Calculated properties

a collision-limit estimate on CCSD(T)//PBE0-D3(BJ) with Lindemann falloff gives the gas-phase reaction CuO → Cu + O (remark: not checked against measurements; a large T1 diagnostic; the program warned about an electronic state) a log10 of an upper bound on the rate constant in s⁻¹ (300 °C, in 100 Pa of N2) of -17.8.
PBEsol predicts that the band of the C-H stretch of CH3 bonded to Mo and Si (the highest in wavenumber of 3 such; 2 modes per cell) at the reacting site after the step SiHMe3 → SiMe3* + H* on clean Mo(110) surface (1.1 nm² cell) (remark: such values missed their lab check in r2SCAN+rVV10; the product may have lower forms) has a harmonic wavenumber (intensity-weighted mean) of 2964 cm-1.
finite-field PBEsol gives those unreacted C-H bonds that were held in place (11 per cell) around the step C-H* + MoO2Cl2 → C-MoO2Cl* + HCl on diamond(111) with 1 ML of H (one on each surface C atom) (0.9 nm² cell) (remark: not checked against measurements; each bond is taken as a local mode) a summed infrared intensity of their stretches (before the step, field normal to the surface) of 140 km/mol.
rev-vdW-DF2 predicts that the reaction Si2H6* → SiH3SiH2* + H* on Si-terminated Mo3Si(110) precovered with 3.7 PF3 per nm² (1.35 nm² cell) (remark: this method missed its lab check on clean surfaces' barriers; the layer rearranges into a higher form than its reference, and a lower one may exist) has an activation barrier from the adsorbed reactant of 0.12 eV, a reverse activation barrier from the separately adsorbed products of 0.67 eV, an energy of the transition state relative to the gas-phase reactant of -0.81 eV and an energy of the transition state less that on the clean surface, both relative to the gas of 0.58 eV.
PBEsol predicts that the band of the rock of CH3 bonded to N (the highest in wavenumber of 3 such; 3 modes per cell) at the reacting site after the step O-H* + Hf(NMe2)4 → O-Hf(NMe2)3* + HNMe2 on AlN(10-10), with one OH on each top Al and one H on each top N (0.9 nm² cell) (remark: not checked against measurements; the product may have lower forms; rough, from few k-points) has an infrared intensity (per cell, summed over both in-plane directions) of 190 km/mol.
r²SCAN+rVV10 gives the reaction Si-C + HBr → Si-Br + H-C of one molecule with one Si-C bond in OSG (SiCOH) with a Si-CH₂-Si to Si-O-Si ratio of 1:3 (Si₃₂C₁₆O₄₈H₃₂ cell) (at one 1.87 Å bond picked for a low product, with the attacked Si bonded to 2 O and 2 C, and the leaving C to 2 H and 2 Si at angles of 103°, 114° and 116° to the bond) (remark: the glass is a bond-switching model) a zero-point correction to the energy of the molecule beside the bond before it reacts (relative to the free gas and the empty glass) of 0.04 eV and a zero-point correction to the reaction energy (from the free gas and the empty glass) of 0.15 eV.
LAK with a full core hole on r²SCAN geometries predicts that an O atom (neighbours Ga at 1.83 Å (which has 4 O), Zn at 2.07 Å (4 O), In at 2.16 Å (6 O), In at 2.29 Å (6 O)) in amorphous In-Ga-Zn oxide (In:Ga:Zn = 1:1:2) (defect-free, quenched sample 8, 1 eV broadening, energy scale calibrated to ZnO's measured peak) (remark: such values missed their lab check; a learned potential made the glass) has an onset of the O K-edge absorption (where the cross-section reaches 0.25 Mb) of 532.61 eV, a centroid of the O K-edge absorption (over 528 to 548 eV) of 538.50 eV, a peak energy of the O K-edge absorption (1st of 4 peaks) of 534.4 eV, a peak energy of the O K-edge absorption (2nd of 4 peaks) of 537.7 eV, a peak energy of the O K-edge absorption (3rd of 4 peaks) of 541.1 eV and a peak energy of the O K-edge absorption (4th of 4 peaks) of 545.2 eV.
HISS + one-dimensional multiphonon theory with HSE06 coupling predicts that a Cr-for-Ti substitution (Cr_{Ti}) in rutile (TiO₂) (net spin 1 μB at charge +1 and 2 μB at charge 0) (remark: depends on the cell's size; the host also self-traps holes; other routes probably dominate; such values missed their lab check badly, and real capture can be far faster) has a direct multiphonon capture cross-section at 300 K (hole capture at charge 0) of 4.1e-18 cm².
r²SCAN ΔSCF on r²SCAN+rVV10 geometries predicts that a C atom (in C12H9Co2O6; bonded to 3 H and C; one of 3 alike) of reacted dicobalt hexacarbonyl tert-butylacetylene (split into C12H9Co2O6 (on Pt) and H (on Pt)) on clean Pt(111) surface (coverage 0.94 per nm²) (remark: not checked against measurements; other products may be lower) has an initial-state part of the C 1s shift (relative to C bonded to 3 H and C in gaseous CCTBA, after adding the adsorbate-free surface's work function) of 0.53 eV.
B3LYP-D4/C-PCM predicts that the intermediate of the MoO₂(OH)-OMoO₂OH + H₃PO₄ reaction (MoO₃ cluster model, Mo–O cleavage, in water) (1 further explicit water, etchant at 1 mol/L, a path on which the metal first binds the new group; at this point: with the bond whole and a new group other than water on the metal) has a Mo-O distance (bond to the leaving group) of 1.924 Å.
rev-vdW-DF2 gives one substitutional Sc in the first layer of Ni(111) in its ferromagnetic state a height of Sc above the clean surface's top atoms of 0.57 Å, a displacement of Sc from the lattice site of 0.57 Å, a distance from Sc to the nearest Ni of 2.57 Å, a Bader charge of Sc of 1.37 e, a change in the slab's magnetic moment of -2.7 μB and a largest displacement of a host atom of 0.04 Å.
r²SCAN+rVV10 gives the etch step ClF3(g) → ClF2 (near the surface, with no covalent bond to it) + F (on 1 Se), where the ClF2 is held as an anion (ClF3 breaking its Cl-F bond) on monolayer WSe2 (1.51 nm² cell) (remark: its k-points omit Γ, so the gap may be too wide) a highest occupied level of the slab (before the step, relative to vacuum) of -5.40 eV and a lowest unoccupied level of the slab (before the step, relative to vacuum) of -3.58 eV.